Calculated properties

free-standing (001) slab of polar orthorhombic (Pca21) Hf0.5Zr0.5O2 with 6 cation layers, polar axis c, Hf and Zr in alternate planes, 1×2 cell, with 2 × (OH⁻ added on the positive face and H⁺ added on the negative face), doped with 1 La for Hf and 1 F for O per 53 Å² cell, dopants in the middle layers; LDA on r²SCAN+rVV10 geometries (remark: not checked against measurements; includes a lasting rearrangement of the host; includes a rearrangement of a face; sensitive to the arrangement of H; its sign can depend on which middle layer the dopants took); change in the vacuum level difference across the slab relative to the undoped slab (positively polarised face minus negatively polarised face): 0.33 eV